Calculated properties

formula, space group, case, functional, remark, result
MgCd₂Te₃, "P3m1, no. 156", "Sb_Te defect (site 5 of 6), substitution level 1/18", MS1, "doubtful: the moment doesn't fit the electron count, so bands are partly filled on this k-mesh", net spin magnetic moment per cell 0.587 μB; maximum spin magnetic moment on a single atom 0.087 μB
Pb₂SeO₄F₂, "C2/c, no. 15", "N_O defect (site 1 of 2), substitution level 1/16", DFT (PBEsol), -, net spin magnetic moment per cell 1 μB; maximum spin magnetic moment on a single atom 0.586 μB
CuAl₂O₄, "Fddd, no. 70", "Ge_Cu defect, substitution level 1/4", HSE06 hybrid DFT, -, net spin magnetic moment per cell 1 μB
KZn₂BO₃Br₂, "R32, no. 155", "Sb_Zn defect, substitution level 1/14", vdW-DF2, -, net spin magnetic moment per cell 1.004 μB; maximum spin magnetic moment on a single atom 0.279 μB
In₃PAs₂, "P3m1, no. 156", "neutral Vac_In defect (site 6 of 6), calculated in a cell of 48 atoms", SCAN+rVV10, "doubtful: the moment doesn't fit the electron count, so bands are partly filled on this k-mesh", net spin magnetic moment per cell 0.556 μB; maximum spin magnetic moment on a single atom 0.099 μB
post-perovskite MgGeO₃, -, "Au_Ge defect, substitution level 1/6", vdW-DF-C09, "doubtful: the moment doesn't fit the electron count, so bands are partly filled on this k-mesh", net spin magnetic moment per cell 0.875 μB; maximum spin magnetic moment on a single atom 0.329 μB
BaHf₂O₅, "C2/m, no. 12", "P_O defect (site 5 of 8), substitution level 1/30", r2SCAN meta-GGA, -, net spin magnetic moment per cell 1 μB; maximum spin magnetic moment on a single atom 0.501 μB
beta-MgMoO₄, -, "Au_Mg defect (site 2 of 2), substitution level 1/4", PBEsol+SOC, -, net spin magnetic moment per cell 0.957 μB; maximum spin magnetic moment on a single atom 0.470 μB; largest orbital moment magnitude on any atom 0.126 μB
tetragonal SrHfO3, I4/mcm, "Re substituting for Hf, 1 in 8", r2SCAN meta-GGA, -, net spin magnetic moment per cell 3 μB
Ga3Al4As6Sb, Imm2, "neutral Ga vacancy (site 2 of 3), 28-atom cell", r2SCAN+rVV10, "doubtful: the moment doesn't fit the electron count, so bands are partly filled on this k-mesh", net spin magnetic moment per cell 0.762 μB; maximum spin magnetic moment on a single atom 0.134 μB
lithium niobite (LiNbO₂), -, "Pd_Nb defect, substitution level 1/8", r2SCAN+rVV10, -, net spin magnetic moment per cell 1 μB; maximum spin magnetic moment on a single atom 0.130 μB
wolframite-type GaTaO₄, "P2/c, no. 13", "Rh_Ta defect, substitution level 1/4", WC, -, net spin magnetic moment per cell 2 μB; maximum spin magnetic moment on a single atom 0.933 μB